Simulation summary

* cubic C [Fd-3m], rhodium at a substitutional site, charge 0, spin 1/2, about C3v symmetry, nucleus: Rh with 12 C at 1.83 to 2.57 Å, part of the defect, 1.83 Å from the atom with the most spin: r²SCAN on HSE06 geometries (remark: transition-metal guests' couplings missed their lab check; the orbital term is left out, and may be large) isotropic ¹⁰³Rh hyperfine coupling a -4.92 MHz, axial ¹⁰³Rh hyperfine coupling b (A∥ = a + 2b) -34.0 MHz